DFT results

| Compound | Symmetry | System | Method | Result |
|---|---|---|---|---|
| cubic MgZn3Se4 | P-43m, No. 215 | Re substituting for Mg (ReMg), an ordered alloy | r²SCAN | Bader charge of the Re atom in charge state +3 1.06 e; Bader charge of the Re atom in charge state +2 0.96 e; Bader charge of the Re atom in charge state +1 0.82 e; Bader charge of the Re atom in charge state 0 0.74 e |
| orthorhombic MgZnO2 | Pmc2_1, No. 26 | Re substituting for Zn (ReZn), an ordered alloy | r²SCAN | Bader charge of the Re atom in charge state +4 2.77 e; Bader charge of the Re atom in charge state +3 2.45 e; Bader charge of the Re atom in charge state +2 2.03 e; Bader charge of the Re atom in charge state 0 1.36 e |
| B1 PbS | - | Re substituting for Pb (RePb) | r²SCAN+rVV10 | Bader charge of the Re atom in charge state +2 1.39 e |
| orthorhombic perovskite PbZrO3 | Pbam, No. 55 | Re substituting for Pb (RePb), on the 4h site with 8 O neighbours at a mean 2.73 Å | r²SCAN | Bader charge of the Re atom in charge state +5 3.07 e; Bader charge of the Re atom in charge state +4 2.81 e; Bader charge of the Re atom in charge state +3 2.44 e; Bader charge of the Re atom in charge state +2 2.19 e; Bader charge of the Re atom in charge state 0 1.30 e; Bader charge of the Re atom in charge state -1 0.95 e |